DFT results

When orthorhombic AgInAsCl in I212121 (under biaxial strain of -1% in the (001) plane) is calculated with PBE, the longest Ag bond length in the first coordination shell is 2.536 Å and the ε_⊥ (normal to the (001) plane) is 0.967 %.

When orthorhombic AgInClBr in Amm2 (-1% [100] uniaxial strain) is calculated with rev-vdW-DF2, the longest Ag bond length in the first coordination shell is 2.853 Å.

When monoclinic Ag2CO3 (under biaxial strain of +3% in the (100) plane) is calculated with PBEsol, the longest Ag bond length in the first coordination shell is 2.429 Å and the ε_⊥ (normal to the (100) plane) is -2.704 %.

We ran PBE on AgInSn in Cm (-1% biaxial strain in the (010) plane) (remark: doubtful) and found that its longest Ag bond length in the first coordination shell is 3.130 Å.